Q: What does DFT (PBEsol) give for FeTeS (P2$_1$/c, No. 14) ([010] axis strained by +2%, remaining dimensions unchanged) (remark: doubtful)?
A: The DOS near E$_F$ (about ±0.4 eV) is 0.572 states/eV per atom.

Task: estimate the DFT (PBEsol) result for Al$_5$W (P6$_3$22, No. 182).
Answer: cell volume per atom 15.1 A^3/atom

Q: What does DFT (PBEsol) give for SnTaSr$_2$O$_6$ (P4/mmm, No. 123)?
A: The cell volume per atom is 14.1 A^3/atom.

Task: estimate the EAM (force field) result for TiAl (P-6m2) (-1.6% biaxial strain in the (11-20) plane).
Answer: ΔE vs. the undeformed cell 3.280 meV atom⁻¹ and average in-plane stress (σ$_{xx}$ + σ$_{yy}$)/2 (tensile > 0) -1.871 GPa